With r2SCAN, we obtain for ZrCu2Ni2Ga (Imm2) (+1% biaxial strain in the (001) plane) a longest distance from Ga to its first shell of neighbours of 3.005 Å and a strain normal to the (001) plane of -1.213 %.
With r2SCAN, we obtain for Ga4Te3Se3 (P1) (at 2 GPa) a longest distance from Ga to its first shell of neighbours of 2.649 Å and a change in volume of -5.817 %.
With r2SCAN, we obtain for CaAuInGa (C2/m, #12) (under 1.5 GPa) a longest distance from Ga to its first shell of neighbours of 3.045 Å and a change in volume of -2.065 %.
With r2SCAN, we obtain for ScIrGa₂ (Cmcm, #63) (-3% strain applied along the [010] axis) a longest distance from Ga to its first shell of neighbours of 3.209 Å and a mean transverse strain of 1.192 %.
With r2SCAN, we obtain for MgIrGa (I4mm) (+2% biaxial strain in the (001) plane) (remark: doubtful) a longest distance from Ga to its first shell of neighbours of 3.227 Å.
With PBEsol, we obtain for InGa₆P₇ (Imm2, #44) (+0.8% (001) biaxial strain) a longest distance from Ga to its first shell of neighbours of 2.379 Å and a strain normal to the (001) plane of -0.744 %.
With r2SCAN, we obtain for Fe₅Ga (Cmmm, #65) (-1.6% (001) biaxial strain) a longest distance from Ga to its first shell of neighbours of 3.141 Å and a strain normal to the (001) plane of 2.447 %.
Calculations on HfZr₂Rh₆Ga₃ (Immm, #71) (under 7.5 GPa) with r2SCAN yield a longest distance from Ga to its first shell of neighbours of 2.950 Å and a change in volume of -3.412 %.
Calculations on ordered Sc₀.₂₅Ga₀.₅Al₀.₂₅N (Cmmm, #65) (+1% (010) biaxial strain) with r2SCAN yield a longest distance from Ga to its first shell of neighbours of 2.158 Å and a strain normal to the (010) plane of -0.848 %.
Calculations on wolframite-type GaTaO₄ (P2/c, #13) (-0.5% strain applied along the [100] axis) with r2SCAN yield a longest distance from Ga to its first shell of neighbours of 2.040 Å and a mean transverse strain of 0.180 %.
Calculations on ordered Pd₂In₀.₅Ga₀.₅Al₂ (C2/m, #12) (-1% strain applied along the [001] axis) with r2SCAN yield a longest distance from Ga to its first shell of neighbours of 2.602 Å and a mean transverse strain of 0.308 %.
Calculations on InAl₃Ga₃P₄Sb₃ (Cm, #8) (-1.5% (001) biaxial strain) with HSE06 yield a longest distance from Ga to its first shell of neighbours of 2.626 Å and a strain normal to the (001) plane of 1.140 %.
With r2SCAN, we obtain for In3GaP2Sb2 (C2) (+2% biaxial strain in the (100) plane) a longest distance from Ga to its first shell of neighbours of 2.680 Å and a strain normal to the (100) plane of -2.114 %.
With r2SCAN, we obtain for ordered Ga₀.₂In₀.₈P₀.₄As₀.₆ (Imm2, #44) (+2% (001) biaxial strain) a longest distance from Ga to its first shell of neighbours of 2.512 Å and a strain normal to the (001) plane of -2.113 %.
Calculations on TiGaSi (Cmcm, #63) (+1.2% (001) biaxial strain) with r2SCAN yield a longest distance from Ga to its first shell of neighbours of 3.182 Å and a strain normal to the (001) plane of -0.788 %.
Calculations on GaAl₂N₃ (Imm2, #44) (-0.75% strain applied along the [001] axis) with r2SCAN yield a longest distance from Ga to its first shell of neighbours of 1.960 Å and a mean transverse strain of 0.262 %.
Calculations on InGa2AlAs4 (Amm2) (-1% uniaxial strain along [100]) with HSE06 yield a longest distance from Ga to its first shell of neighbours of 2.509 Å and a mean transverse strain of 0.235 %.
With HSE06, we obtain for AgGaSeTe (Cc, #9) (under 1.5 GPa) a longest distance from Ga to its first shell of neighbours of 2.609 Å and a change in volume of -2.821 %.
Calculations on ordered Ga₀.₇₅Al₀.₂₅P₀.₂₅As₀.₇₅ (Pmm2, #25) (+1.5% (001) biaxial strain) with r2SCAN yield a longest distance from Ga to its first shell of neighbours of 2.461 Å and a strain normal to the (001) plane of -1.343 %.
Calculations on Ga₃NP₂ (Imm2, #44) (+1.6% (001) biaxial strain) with PBEsol yield a longest distance from Ga to its first shell of neighbours of 2.353 Å and a strain normal to the (001) plane of -1.653 %.
Calculations on ordered Ga₀.₇₅Al₀.₂₅Sb (Amm2, #38) (-1.2% strain applied along the [001] axis) with HSE06 yield a longest distance from Ga to its first shell of neighbours of 2.659 Å and a mean transverse strain of 0.370 %.
With r2SCAN, we obtain for ordered Ga₀.₂₅Al₀.₇₅P₀.₅As₀.₅ (Amm2, #38) (under 2 GPa) a longest distance from Ga to its first shell of neighbours of 2.424 Å and a change in volume of -2.273 %.
Calculations on ordered Ga₀.₂Al₀.₈N (Immm, #71) (-1.5% strain applied along the [010] axis) with r2SCAN yield a longest distance from Ga to its first shell of neighbours of 2.093 Å and a mean transverse strain of 0.458 %.
Calculations on ordered Ga₀.₅Al₀.₅BN₂ (Amm2, #38) (-2.25% (001) biaxial strain) with r2SCAN yield a longest distance from Ga to its first shell of neighbours of 1.879 Å and a strain normal to the (001) plane of 1.447 %.
With r2SCAN, we obtain for Sc₂GaP (Cmcm, #63) (+1% (001) biaxial strain) a longest distance from Ga to its first shell of neighbours of 3.173 Å and a strain normal to the (001) plane of -0.858 %.
With HSE06, we obtain for GaNbO₄ (C2/m, #12) (+1.5% (010) biaxial strain) a longest distance from Ga to its first shell of neighbours of 2.160 Å and a strain normal to the (010) plane of -1.205 %.
With r2SCAN, we obtain for ordered Sc₀.₂₅Ga₀.₂₅Al₀.₅N (Cmmm, #65) (+2.4% strain applied along the [100] axis) a longest distance from Ga to its first shell of neighbours of 2.114 Å and a mean transverse strain of -0.480 %.
Calculations on ordered In₀.₂₅Ga₀.₇₅Sb₀.₂₅As₀.₇₅ (Amm2, #38) with r2SCAN yield a longest distance from Ga to its first shell of neighbours of 2.646 Å.
With r2SCAN, we obtain for BiGaO₃ (Pcca, #54) (-2.4% strain applied along the [001] axis) a longest distance from Ga to its first shell of neighbours of 1.866 Å and a mean transverse strain of 0.622 %.
Calculations on ordered Ga₀.₂₅Al₀.₇₅N (Amm2, #38) (-1% strain applied along the [100] axis) with r2SCAN yield a longest distance from Ga to its first shell of neighbours of 1.947 Å and a mean transverse strain of 0.235 %.
Calculations on GaInNAs (Pmn2₁, #31) with r2SCAN yield a longest distance from Ga to its first shell of neighbours of 1.940 Å.
Calculations on ordered FeAl₁.₅Ga₀.₅ (C2, #5) (+0.5% (001) biaxial strain) with r2SCAN yield a longest distance from Ga to its first shell of neighbours of 2.700 Å and a strain normal to the (001) plane of -0.236 %.